First-principles data

Compound & Method & Remark & log10 of the desorption rate constant in s⁻¹ at 200 °C & log10 of the desorption rate constant in s⁻¹ at 300 °C & log10 of the desorption rate constant in s⁻¹ at 400 °C \\
\hline
Al(CH₃)F₂ on Mo(321) & detailed balance with unit sticking on rev-vdW-DF2 & this method missed its lab check on binding energies & -7.5 & -3.2 & -0.2 \\
C₂H₄ on Ru(101̄1) & detailed balance with unit sticking on r²SCAN+rVV10//rev-vdW-DF2 & the same calculation in rev-vdW-DF2 missed its lab check on binding energies & -3.4 & 0.1 & 2.6 \\
CH₃CH₂CH₂CH₃ adsorbed on the Si-terminated (101̄1) surface of hexagonal MoSi₂ & detailed balance with unit sticking on rev-vdW-DF2 & this method missed its lab check on binding energies & 11.4 & 12.0 & 12.3 \\
HI on Ir(111) & detailed balance with unit sticking on optB88-vdW//rev-vdW-DF2 & the same calculation in rev-vdW-DF2 missed its lab check on binding energies; some starts fell apart, so it may be short-lived & 7.6 & 8.8 & 9.5 \\